Calculated properties

With GGA-PBEsol, we obtain for InGa₂N₃ (P3m1) (-2% (0001) biaxial strain) a computed band gap of 0.4 eV.
Calculations on ordered ZnS₀.₅Se₀.₅ (P3m1) with PBEsol+D3(BJ) yield a computed smallest direct gap of 1.526 eV.
Calculations on zinc-blende CdS (F4̄3m) (P = 1 GPa) with LDA+SOC yield an effective mass of electrons of 0.10 m₀. In the lab, CdS (wurtzite, P63mc) at ambient pressure shows an electron mass of 0.205 m_e (single crystal, exciton magneto-absorption).
With PET-OMAD-S (machine-learned potential), we obtain for NbTiN2 (P-6m2) an elastic stiffness c44 of 120.6 GPa, a ν (Hill average) of 0.272, a polycrystalline longitudinal sound velocity of 8.109 km/s, an aggregate shear-wave velocity V_S of 4.535 km/s and a Debye temperature from elastic constants of 700.8 K.
With r2SCAN+D3(BJ), we obtain for SnF₄ (I4/mmm) (P = 2 GPa) a unit-cell parameter a of 4.050 Å, a mass density of 5.261 g/cm3 and an average nearest-neighbor distance ⟨d_NN⟩ of 1.949 Å. In experiments on SnF4 (I4/mmm) at ambient pressure, the density is 4.78 g/cm³ (292 K). In experiments on SnF4 (SnF4 type, I4/mmm) at ambient pressure, a = 4.048, c = 7.93 Å.
With PBEsol+D3(BJ), we obtain for Ga4PNSb2 (I-4) (remark: doubtful: it includes the strain energy of another functional's geometry) a ΔH_f of -0.1 eV per atom.
Calculations on HfTi₂NbSi₈ (Amm2) with LDA (remark: doubtful: it includes the strain energy of another functional's geometry) yield a ΔH_f of -0.6 eV per atom.
With PET-MAD-S 1.6+D3(BJ) (machine-learned potential), we obtain for Rb₂WO₄ (C2/m) (+1.5% (001) biaxial strain) an E(ε) − E(0) of 1.719 meV/atom and a mean in-plane normal stress in the tension-positive convention of 0.882 GPa.